Computed values

| Formula | Space group | Case | Theory | Remark | Result |
|---|---|---|---|---|---|
| ErNi2Si2 | I4/mmm | biaxially strained by -1.5% in the (100) plane | CHGNet 0.3.0 (machine-learned potential) | - | energy relative to the unstrained cell 2.925 meV/atom; mean in-plane stress, positive in tension -2.109 GPa |
| ordered GaTe0.5Se0.25S0.25 | - | 2D slab, uniaxially strained by +2% along a shortest lattice vector | PET-OMat-S (machine-learned potential) | - | energy relative to the unstrained cell 2.455 meV/atom; uniaxial stress, positive in tension 1.157 N/m |
| ordered W0.375Mo0.625 | C2 | biaxially strained by -2.4% in the (001) plane | PBEsol | doubtful | energy relative to the unstrained cell 30.46 meV/atom |
| ordered Ga0.5Al0.5P0.375As0.625 | Pm | uniaxial strain ε = +1.6% along [010] | PET-OMat-S (machine-learned potential) | - | energy relative to the unstrained cell 1.861 meV/atom; uniaxial stress, positive in tension 1.657 GPa |
| TiGeSiO6 | P2 | -3% biaxial (001) strain at constant perpendicular cell length | MACE-MPA-0 (machine-learned potential) | - | energy relative to the unstrained cell 20.88 meV/atom; mean in-plane stress, positive in tension -6.831 GPa |
| H2ZnO2 | - | 2D slab, +2% in-plane biaxial strain | PBEsol | - | energy relative to the unstrained cell 3.622 meV/atom; mean in-plane stress, positive in tension 1.761 N/m |
| CdSn5O6 | Cm | uniaxial strain ε = -1.5% along [100] | LDA | - | energy relative to the unstrained cell 1.104 meV/atom; uniaxial stress, positive in tension -1.454 GPa |
| CuAu-ordered GaP0.5As0.5 | - | biaxially strained by +2% in the (100) plane | GFN1-xTB (tight binding) | - | energy relative to the unstrained cell 7.121 meV/atom; mean in-plane stress, positive in tension 2.427 GPa |